First-principles data

Compound, Space group, Case, Functional, Remark, Mean electron effective mass [electron masses]
rhombohedral Li2SbNbO6, R-3, uniaxial [11-20] strain of +2%, r2SCAN meta-GGA, doubtful, 0.71
Sn4Se5S3, Cm, +4.5% uniaxial strain along [001], DFT-LDA, doubtful, 0.42
rhombohedral alane, R-3c, -, DFT-LDA, -, 0.30
rhombohedral GaAlAsSb, R3m, "+3% biaxial strain parallel to (0001), zero out-of-plane strain", DFT (PBEsol), doubtful: the gap is so narrow that the bands may be inverted, 0.05
monoclinic SnGeSSe, Pm, -, rVV10, -, 0.32
rhombohedral Sc2GaAlSe6, R3, -, DFT (PBE), -, 0.59
tetragonal MgHgZn2Te4, P-4m2, "ε = -2.25% along [100], all other strain components zero", DFT (PBE), -, 0.07
trigonal Al6P5As, P3m1, -, DFT (PBE), -, 0.35
tetragonal CuZn2ScSe4, I-42m, -, DFT (PBE), -, 0.29
hexagonal Ca5As3H, P63/mcm, "+2% biaxial strain parallel to (0001), zero out-of-plane strain", DFT (PBE), doubtful, 0.41
monoclinic Pb2Zn2SSe3, Pm, -, PBE+SOC, -, 0.28
ScGaO3, C2/m, -, DFT (PBE), -, 0.45
rhombohedral PbSc2B2O7, R32, -, r2SCAN meta-GGA, doubtful, 1.98
orthorhombic Na2LiS3, Amm2, -, RPBE, -, 0.35
monoclinic NaCaBO3, C2/c, -, DFT (PBEsol), -, 0.52
tetragonal CsScNb2O7, P4/mmm, -, DFT (PBEsol), -, 0.46
triclinic Re2O4Cl5, P1, +1.5% isotropic strain within the (001) plane, rev-vdW-DF2, doubtful, 4.28
trigonal lanthanum oxyselenide, P-3m1, uniaxial [0001] strain of -2%, TPSS, -, 0.86
tetragonal lithium hydroxide, P4/nmm, +2% isotropic strain within the (001) plane, r2SCAN+D3(BJ), -, 0.67
Li2TaNbO6, R-3, -, DFT (PBE), -, 0.63
KBBF (KBe2BO3F2), -, -2.25% isotropic strain within the (0001) plane, DFT (PBE), -, 0.59
monoclinic ScCu2InO4, P2/m, +1% isotropic strain within the (001) plane, mBJ, -, 0.72
Sr2ZnWO6, Fm-3m, -, DFT (PBEsol), -, 1.60
monoclinic Mg5Zn2O7, C2/m, uniaxial [010] strain of +4.5%, DFT (PBEsol), -, 0.30